Calculated properties

## K2HfHF5 in #38, P = 16 GPa
DFT-HSE06 results
computed direct gap E_g,dir: 7.353 eV
median energy of optical excitations: 15.56 eV

## PbZn3Se3Te in #44
DFT-HSE06 results
computed direct gap E_g,dir: 1.765 eV